Relaxed structures from a DFT study of Rh on Al's site in GaAl3P4 (P-43m)

They can include metastable forms and reference structures, such as a clean host or a free molecule. Learned potentials proposed many of the starting structures, and made any amorphous part.

A periodic cell (Al17Ga6P24Rh, net moment 2 μB), relaxed in DD-RSH-CAM:
48
Lattice="-5.4726 -5.4726 5.4726 -5.4726 5.4726 5.4726 -5.4726 0 -10.9453" pbc="T T T"
P -6.842 -1.348 -9.563
Al -8.187 0.059 -8.212
P -9.539 -1.354 -6.858
P -6.859 1.483 -6.828
Ga -10.947 -5.423 -5.454
Al -8.162 -2.722 -5.512
Ga -10.945 -0.053 -5.455
Ga -5.471 0.05 -5.495
Al -8.258 2.754 -5.432
P -9.563 -3.993 -4.115
P -6.827 -1.358 -4.12
P -9.592 1.342 -4.081
P -4.103 1.374 -4.083
Rh -10.948 -2.738 -2.735
Al -8.234 -0.053 -2.737
Al -13.661 -0.05 -2.736
Al -2.736 -0.009 -2.737
Al -10.947 2.739 -2.737
Al -5.504 2.734 -2.741
P -6.829 -4.096 -1.365
P -9.57 -1.48 -1.354
P -4.098 -1.379 -1.367
P -12.3 1.344 -1.392
P -6.877 1.353 -1.386
P -9.578 4.124 -1.384
Al -8.177 -2.76 0.04
Ga -10.947 -0.05 -0.017
Ga -5.487 -0.003 -0.006
Al -8.222 2.738 -0.012
P -12.352 -1.353 1.388
P -6.83 -1.373 1.393
P -9.578 1.355 1.354
P -4.119 1.376 1.364
P -6.848 4.092 1.367
Al -5.444 -2.737 2.74
Al -8.211 0.001 2.736
Al -13.704 0.059 2.737
Al -10.938 2.736 2.725
Al -5.483 2.733 2.748
P -6.844 -4.097 4.084
P -9.592 -1.374 4.08
P -6.842 1.352 4.121
P -4.122 4.113 4.118
Al -8.243 -2.759 5.433
Ga -10.935 -0.002 5.477
Al -8.198 2.738 5.485
P -6.856 -1.478 6.832
P -9.545 1.355 6.858

A periodic cell (Al17Ga6P24Rh, charge -1, net moment 3 μB), relaxed in DD-RSH-CAM:
48
Lattice="-5.4726 -5.4726 5.4726 -5.4726 5.4726 5.4726 -5.4726 0 -10.9453" pbc="T T T"
Al -8.2 0.001 -8.185
P -9.576 -1.381 -6.835
P -6.846 1.369 -6.846
Al -8.22 -2.761 -5.461
Ga -5.507 -0.001 -5.478
Al -8.201 2.712 -5.483
P -9.579 -4.1 -4.095
P -12.316 -1.374 -4.099
P -6.858 -1.385 -4.085
P -9.577 1.372 -4.097
P -4.1 1.363 -4.108
Rh -10.95 -2.737 -2.734
Al -5.487 -2.738 -2.723
Al -8.225 -0.006 -2.721
Al -2.737 0.004 -2.736
Al -10.946 2.734 -2.736
P -6.864 -4.105 -1.368
P -9.577 -1.375 -1.374
P -4.104 -1.369 -1.367
P -12.315 1.373 -1.376
P -6.842 1.382 -1.377
P -9.576 4.105 -1.37
Al -8.226 -2.716 -0.006
Ga -16.386 0 0.005
Ga -10.931 -0.01 -0.014
Ga -5.479 0.006 0.006
Al -8.215 2.737 -0.003
P -12.316 -1.38 1.363
P -6.847 -1.373 1.384
P -1.372 -1.367 1.371
P -9.582 1.384 1.381
P -4.087 1.367 1.368
P -6.844 4.104 1.366
Al -10.942 -2.736 2.722
Al -5.477 -2.737 2.749
Al -13.694 0.001 2.711
Al -8.21 0.012 2.736
Al -5.463 2.735 2.723
P -6.846 -4.109 4.108
P -9.573 -1.373 4.09
P -6.84 1.384 4.092
P -4.091 4.088 4.086
Al -8.194 -2.717 5.48
Ga -10.943 0.007 5.465
Ga -5.488 -0.01 5.484
Al -8.206 2.738 5.476
P -9.578 1.38 6.849
Al -8.194 -0.006 8.194

A periodic cell (Al17Ga6P24Rh, charge -2, net moment 2 μB), relaxed in DD-RSH-CAM:
48
Lattice="-5.4726 -5.4726 5.4726 -5.4726 5.4726 5.4726 -5.4726 0 -10.9453" pbc="T T T"
P -6.841 -1.333 -9.565
Al -8.213 0.023 -8.155
P -6.926 1.401 -6.793
Ga -10.883 -5.438 -5.455
Al -8.176 -2.76 -5.499
Ga -5.537 0.034 -5.492
Ga -10.988 -0.051 -5.416
Al -8.244 2.712 -5.445
P -9.495 -4.071 -4.152
P -6.848 -1.381 -4.087
P -9.602 1.361 -4.07
P -12.27 -1.434 -4.026
Al -13.648 -0.034 -2.768
Rh -10.949 -2.907 -2.737
Al -5.483 -2.736 -2.73
Al -8.245 -0.034 -2.705
Al -2.739 0.014 -2.736
Al -10.947 2.744 -2.736
P -6.856 -4.097 -1.365
P -9.622 -1.437 -1.449
P -4.101 -1.365 -1.363
P -12.29 1.36 -1.402
P -6.848 1.389 -1.387
P -9.579 4.139 -1.38
Ga -10.903 -0.052 -0.059
Al -8.244 -2.685 -0.039
Ga -5.486 0.018 0.005
Al -8.228 2.752 -0.016
P -9.563 -4.102 1.352
P -12.306 -1.381 1.36
P -6.851 -1.37 1.381
P -9.586 1.38 1.367
P -4.093 1.376 1.366
P -6.848 4.108 1.363
Al -10.935 -2.734 2.714
Al -13.681 0.023 2.682
Al -8.21 0.025 2.737
Al -5.467 2.737 2.73
Al -5.485 -2.735 2.759
P -6.859 -4.102 4.121
P -9.569 -1.37 4.094
P -4.114 -1.382 4.113
P -6.835 1.381 4.107
P -4.1 4.091 4.088
Al -8.176 -2.685 5.513
Ga -10.936 0.017 5.466
Al -8.194 2.752 5.49
P -9.573 1.388 6.859

A periodic cell (Al17Ga6P24Rh, charge -4), relaxed in DD-RSH-CAM:
48
Lattice="-5.4726 -5.4726 5.4726 -5.4726 5.4726 5.4726 -5.4726 0 -10.9453" pbc="T T T"
P -6.833 -1.348 -9.568
Al -8.16 0.029 -8.12
P -6.78 1.423 -6.9
P -9.57 -1.393 -6.817
Ga -5.599 0.01 -5.499
Al -8.159 2.647 -5.529
Al -8.259 -2.826 -5.42
P -9.636 -4.053 -4.052
P -12.244 -1.438 -4.054
P -6.897 -1.411 -4.053
P -9.577 1.358 -4.101
P -4.111 1.354 -4.128
Al -13.6 -0.048 -2.807
Rh -10.946 -2.755 -2.736
Al -5.51 -2.732 -2.704
Al -8.29 -0.048 -2.668
Al -2.741 0.026 -2.737
Al -10.945 2.707 -2.739
P -6.89 -4.105 -1.369
P -14.995 -1.411 -1.421
P -9.644 -1.436 -1.419
P -4.104 -1.358 -1.354
P -12.312 1.36 -1.378
P -6.839 1.399 -1.384
P -9.59 4.126 -1.375
Ga -10.888 -0.047 -0.052
Al -8.279 -2.669 -0.045
Ga -16.293 0.004 0.024
Ga -5.482 0.031 0.021
Al -8.236 2.751 -0.014
P -12.321 -1.392 1.342
P -6.849 -1.37 1.398
P -9.591 1.41 1.406
P -4.057 1.37 1.365
P -6.848 4.114 1.359
Al -13.735 0.027 2.645
Al -10.943 -2.724 2.697
Al -8.208 0.04 2.743
Al -5.44 2.74 2.706
Al -5.483 -2.725 2.779
P -6.838 -4.124 4.127
P -9.578 -1.369 4.082
P -6.827 1.416 4.075
Al -8.137 -2.669 5.513
Ga -5.529 -0.051 5.523
Ga -10.946 0.031 5.454
Al -8.19 2.75 5.492
P -9.587 1.396 6.86

A periodic cell (Al17Ga6P24Rh, charge -3, net moment 1 μB), relaxed in DD-RSH-CAM:
48
Lattice="-5.4726 -5.4726 5.4726 -5.4726 5.4726 5.4726 -5.4726 0 -10.9453" pbc="T T T"
P -6.83 -1.327 -9.569
Al -8.168 0.06 -8.146
P -6.825 1.445 -6.853
P -9.538 -1.382 -6.837
Al -8.2 -2.807 -5.466
Ga -5.562 0.042 -5.495
Al -8.212 2.665 -5.489
P -9.589 -4.007 -4.084
P -12.293 -1.443 -4.117
P -6.859 -1.396 -4.083
P -9.596 1.343 -4.083
Al -13.617 -0.065 -2.796
Rh -10.962 -2.733 -2.739
Al -5.489 -2.732 -2.724
Al -8.266 -0.064 -2.691
Al -2.734 0.022 -2.741
Al -10.943 2.73 -2.741
P -6.867 -4.091 -1.364
P -9.585 -1.46 -1.386
P -4.099 -1.356 -1.364
P -12.288 1.342 -1.402
P -6.852 1.388 -1.392
P -9.585 4.144 -1.383
Ga -10.895 -0.071 -0.051
Al -8.224 -2.678 0.002
Ga -5.482 0.029 0.01
Ga -16.32 0.05 0.026
Al -8.229 2.76 -0.026
P -12.346 -1.376 1.349
P -9.574 -4.103 1.359
P -6.822 -1.36 1.412
P -9.584 1.397 1.371
P -4.074 1.387 1.354
P -6.843 4.116 1.353
Al -10.965 -2.722 2.692
Al -8.207 0.041 2.734
Al -13.722 0.059 2.663
Al -5.452 2.75 2.717
Al -5.451 -2.725 2.769
P -6.838 -4.105 4.107
P -9.596 -1.36 4.055
P -6.83 1.407 4.088
Al -8.187 -2.675 5.459
Ga -5.51 -0.062 5.497
Ga -10.933 0.029 5.454
Al -8.186 2.762 5.489
P -9.559 1.386 6.855
P -9.553 -1.386 9.553

A periodic cell (Al17Ga6P24Rh), relaxed in DD-RSH-CAM with forces of up to 0.11 eV/Å left:
48
Lattice="-5.4726 -5.4726 5.4726 -5.4726 5.4726 5.4726 -5.4726 0 -10.9453" pbc="T T T"
P -6.857 -1.321 -9.545
P -6.991 1.513 -6.819
Al -8.105 -2.696 -5.546
Ga -5.473 0.105 -5.549
Ga -10.947 -5.37 -5.399
Ga -10.963 -0.092 -5.378
Al -8.314 2.778 -5.399
P -6.788 -1.326 -4.155
P -9.419 -3.975 -4.128
P -9.614 1.353 -4.062
P -12.28 -1.5 -3.915
Al -8.204 -0.032 -2.775
Rh -10.946 -2.956 -2.747
Al -13.695 -0.025 -2.697
Al -2.736 0.002 -2.736
Al -10.947 2.762 -2.737
P -9.624 -1.51 -1.555
P -4.096 -1.38 -1.373
P -12.279 1.353 -1.409
P -6.867 1.367 -1.399
P -9.565 4.149 -1.398
Al -8.216 -2.753 -0.064
Ga -10.929 -0.092 -0.096
Ga -5.499 -0.005 -0.014
Al -8.223 2.745 -0.021
P -6.875 -1.385 1.347
P -9.575 1.324 1.317
P -9.553 -4.084 1.358
P -12.307 -1.372 1.365
P -4.156 1.376 1.381
P -6.849 4.092 1.374
Al -10.933 -2.739 2.734
Al -5.489 -2.733 2.739
Al -13.635 0.037 2.721
Al -8.211 -0.003 2.737
Al -10.916 2.738 2.688
Al -2.78 0.044 2.755
Al -5.504 2.734 2.785
P -6.866 -4.08 4.117
P -9.548 -1.387 4.125
P -4.11 -1.37 4.11
P -12.265 1.378 4.09
P -6.846 1.323 4.159
P -4.162 4.145 4.154
Al -8.207 -2.75 5.538
Ga -10.923 -0.003 5.484
Al -8.198 2.746 5.496
P -9.56 1.371 6.871

A periodic cell (Al17Ga6P24Rh, charge -2), relaxed in DD-RSH-CAM:
48
Lattice="-5.4726 -5.4726 5.4726 -5.4726 5.4726 5.4726 -5.4726 0 -10.9453" pbc="T T T"
P -6.815 -1.299 -9.567
Al -8.149 0.122 -8.175
P -9.495 -1.343 -6.862
P -6.86 1.567 -6.831
Al -8.126 -2.769 -5.537
Ga -5.534 0.111 -5.522
Ga -10.866 -5.361 -5.441
Ga -10.975 -0.112 -5.44
Al -8.276 2.705 -5.427
P -9.543 -3.901 -4.129
P -6.821 -1.361 -4.131
P -9.614 1.307 -4.062
Al -5.465 -2.72 -2.753
Al -13.615 -0.109 -2.789
Al -5.525 2.748 -2.783
Rh -10.94 -2.711 -2.743
Al -8.259 -0.11 -2.705
Al -2.728 0.009 -2.745
Al -10.937 2.743 -2.747
P -6.829 -4.078 -1.366
P -15.053 -1.36 -1.361
P -4.086 -1.366 -1.365
P -12.26 1.309 -1.431
P -6.881 1.366 -1.404
P -9.587 4.172 -1.397
P -9.535 -1.548 -1.34
Ga -10.894 -0.109 -0.056
Ga -5.484 0.023 -0.007
Al -8.234 2.766 -0.04
Al -8.15 -2.714 0.063
P -9.578 1.377 1.342
P -4.1 1.395 1.343
P -6.843 4.106 1.35
P -9.568 -4.091 1.379
P -6.786 -1.353 1.428
P -12.376 -1.34 1.367
Al -8.2 0.039 2.729
Al -13.727 0.121 2.681
Al -5.462 2.751 2.735
Al -5.406 -2.725 2.764
P -9.618 -1.353 4.027
P -6.834 -4.092 4.077
P -6.821 1.377 4.115
Al -8.25 -2.712 5.391
Ga -10.921 0.023 5.46
Al -8.168 2.765 5.496
P -6.864 -1.546 6.794
P -9.524 1.366 6.858

A periodic cell (Al17Ga6P24Rh, charge -2), relaxed in DD-RSH-CAM:
48
Lattice="-5.4726 -5.4726 5.4726 -5.4726 5.4726 5.4726 -5.4726 0 -10.9453" pbc="T T T"
P -6.839 -1.344 -9.566
Al -8.203 0.024 -8.165
P -6.863 1.427 -6.891
P -9.561 -1.381 -6.821
Al -8.185 -2.771 -5.457
Ga -5.516 0.054 -5.536
Al -8.216 2.702 -5.506
Ga -10.884 -5.418 -5.429
Ga -10.978 -0.048 -5.423
P -9.539 -4.044 -4.071
P -12.341 -1.41 -4.075
P -6.826 -1.354 -4.112
P -9.575 1.365 -4.096
Al -5.47 -2.723 -2.756
Rh -10.94 -2.728 -2.747
Al -8.212 -0.015 -2.721
Al -2.728 0.023 -2.744
Al -10.938 2.736 -2.746
P -6.835 -4.091 -1.389
P -9.534 -1.414 -1.42
P -4.096 -1.36 -1.381
P -12.298 1.365 -1.394
P -6.828 1.401 -1.394
P -9.562 4.127 -1.397
Ga -10.892 -0.049 -0.071
Al -8.201 -2.698 -0.028
Ga -5.475 0.022 0
Al -8.21 2.76 -0.022
P -9.559 -4.093 1.346
P -12.312 -1.379 1.328
P -6.832 -1.365 1.386
P -9.569 1.385 1.353
P -4.096 1.382 1.371
P -6.834 4.114 1.363
Al -10.939 -2.719 2.693
Al -13.672 0.024 2.674
Al -8.201 0.031 2.728
Al -5.46 2.751 2.738
Al -5.464 -2.719 2.76
P -6.843 -4.092 4.109
P -9.57 -1.366 4.069
P -6.831 1.386 4.102
Al -8.201 -2.697 5.482
Ga -10.928 0.021 5.453
Al -8.191 2.76 5.477
P -9.574 1.402 6.846
Al -8.189 -0.014 8.173
P -9.574 -1.354 9.566

A periodic cell (Al17Ga6P24Rh, charge -1, net moment 1 μB), relaxed in DD-RSH-CAM with forces of up to 0.13 eV/Å left:
48
Lattice="-5.4726 -5.4726 5.4726 -5.4726 5.4726 5.4726 -5.4726 0 -10.9453" pbc="T T T"
P -6.834 -1.303 -9.551
Al -8.198 0.092 -8.174
P -9.545 -1.345 -6.851
P -6.959 1.525 -6.747
Al -8.097 -2.715 -5.569
Ga -5.509 0.097 -5.497
Ga -10.907 -5.377 -5.442
Ga -10.978 -0.093 -5.407
Al -8.318 2.759 -5.367
P -9.454 -3.953 -4.192
P -6.819 -1.346 -4.118
P -12.267 -1.542 -4.028
P -9.624 1.327 -4.041
Al -13.63 -0.08 -2.754
Rh -10.945 -2.983 -2.735
Al -8.258 -0.083 -2.71
Al -2.735 0.006 -2.731
Al -5.498 2.743 -2.742
Al -10.945 2.759 -2.732
P -6.827 -4.081 -1.354
P -9.626 -1.544 -1.436
P -4.093 -1.374 -1.36
P -12.262 1.327 -1.421
P -6.881 1.362 -1.39
P -9.584 4.17 -1.386
P -15.07 -1.346 -1.346
Ga -10.907 -0.093 -0.057
Al -8.207 -2.716 0.006
Ga -5.49 0.011 -0.002
Al -8.233 2.759 -0.023
P -9.58 1.36 1.345
P -9.565 -4.084 1.387
P -6.834 -1.368 1.392
P -12.341 -1.345 1.389
P -4.121 1.39 1.366
P -6.849 4.099 1.37
Al -5.444 -2.728 2.749
Al -8.211 0.017 2.741
Al -13.689 0.089 2.71
Al -10.937 2.743 2.723
Al -5.481 2.742 2.762
P -6.849 -4.082 4.095
P -9.582 -1.371 4.092
P -6.837 1.355 4.137
Al -8.211 -2.72 5.478
Ga -10.927 0.011 5.481
Al -8.183 2.757 5.504
P -9.536 1.361 6.871
